Calculated properties

formula; system; functional; remark; result
Ti3Al(10-10)/BAs(110); -; r2SCAN+rVV10; this method failed a lab check: work of separation; ideal work of separation (W_sep) 3.26 J/m^2
RhAs on InAs(001); -; r²SCAN; -; energy per unit interface area 0.84 J/m^2
ZnTe(110) with a Ti5Si3 overlayer; -; r²SCAN; -; energy per unit interface area 0.94 J/m^2
Ga2AsP(001) with a TaRu overlayer; -; r²SCAN; -; energy per unit interface area 0.86 J/m^2
Pm-3n Nb3Au(100) on Im-3m Li(100); -; r2SCAN+rVV10; -; "ideal work of separation (W_sep) 2.18 J/m^2; shortest nearest-neighbour distance across the interface 2.49 Å; contact potential difference Φ(Nb3Au) − Φ(Li) 1.48 eV"
I4/mcm TiSb2(101) on Ia-3 In2O3(110); -; r2SCAN+rVV10 with HSE06 band edges; this method failed a lab check: a barrier's change between two metals on one substrate; "Schottky barrier to the conduction band -0.34 eV; Schottky barrier to the valence band 2.94 eV"
ZnTe(110) with an Au overlayer; -; r²SCAN; -; energy per unit interface area 0.69 J/m^2
NiB(010)/InSe(0001) (P-6m2) interface; -; r2SCAN+rVV10 with HSE06 band edges; this method failed a lab check: a barrier's change between two metals on one substrate; "Schottky barrier to the conduction band 0.05 eV; Schottky barrier to the valence band 1.05 eV"
TeO2(100) on SrO2(001); -; r2SCAN+rVV10 with HSE06 band edges; -; "VBM of TeO2 relative to SrO2 -0.59 eV; CBM of TeO2 relative to SrO2 -1.17 eV"
BeTe(001) with an ErSb overlayer; -; r²SCAN; -; energy per unit interface area 0.26 J/m^2
PdAs2(111)/WS2(0001) interface; -; r2SCAN+rVV10 with HSE06 band edges; this method failed a lab check: a barrier's change between two metals on one substrate; "Schottky barrier to the conduction band 0.40 eV; Schottky barrier to the valence band 1.11 eV"
α-Ga2O3(0001) with a PtBi overlayer; -; r²SCAN; -; energy per unit interface area 1.28 J/m^2
Ru5Si3(010)/Sr2TiO4(001); -; r2SCAN+rVV10; this method failed a lab check: work of separation; ideal work of separation (W_sep) 1.75 J/m^2
ZrS2(0001) on InGaSb2(112) [zincblende (110)]; -; r2SCAN+rVV10 with HSE06 band edges; -; "VBM of ZrS2 relative to InGaSb2 -1.48 eV; CBM of ZrS2 relative to InGaSb2 0.08 eV"
interstitial copper atom at the interface of In0.25Ga0.75N grown on (0001)-oriented GaN; incorporated dose: 2.85x10^14 at/cm2; HSE06; -; "interstitial site energy in the bulk-like region of GaN, referenced to the main interfacial site 0.44 eV; energy of an interstitial at the interface relative to the main interface site 0.00 eV; interstitial site energy in the bulk-like region of In0.25Ga0.75N, referenced to the main interfacial site -0.05 eV"
W2C(101)/ZrGeO4(112) interface; -; r2SCAN+rVV10 with HSE06 band edges; this method failed a lab check: a barrier's change between two metals on one substrate; "Schottky barrier to the conduction band 1.35 eV; Schottky barrier to the valence band 4.47 eV"
Fm-3m CaSe(100) on Fm-3m LiI(100); -; r2SCAN+rVV10; -; "ideal work of separation (W_sep) 0.69 J/m^2; shortest nearest-neighbour distance across the interface 2.66 Å; interface dipole -0.86 eV"
Pm-3m TaIr3(110) on R-3m La2GeI2(0001); -; r2SCAN+rVV10; this method failed a lab check: work of separation; ideal work of separation (W_sep) 0.94 J/m^2
P-6m2 MoP(0001) on P2/c GdTaO4(001); -; r2SCAN+rVV10; this method failed a lab check: work of separation; ideal work of separation (W_sep) 2.08 J/m^2
H as an interstitial at the interface of SiO2 on Si(001), model with a dimer; 0.84×10¹⁴ per cm²; r²SCAN; "an idealized interface; this method failed its lab check"; "E_seg (from bulk Si) -0.69 eV; upward shift of the SiO2 band edges relative to silicon caused by the dopant -0.04 eV"
Fm-3m Fe3Si(110) on P21/c LaTaO4(100); -; r2SCAN+rVV10; this method failed a lab check: work of separation; ideal work of separation (W_sep) 1.36 J/m^2
C54-TiSi2(311)/Si(111) interface with C substituted for Si; incorporated dose: 1.3x10^14 at/cm2; r²SCAN; "another sort of site lies lower; a lone dopant may differ; an idealized interface; this method failed its lab check"; ΔΦBn (doped − undoped) 0.05 eV
LaC2 on In2AsP(001); -; r2SCAN with HSE06 band edges; this method failed its lab check; "Schottky barrier to the conduction band 0.14 eV; Schottky barrier to the valence band 0.61 eV"
α-Ga2O3(11-20) with a Fe3Ga overlayer; -; r2SCAN with HSE06 band edges; this method failed its lab check; "Schottky barrier to the conduction band 1.25 eV; Schottky barrier to the valence band 3.37 eV"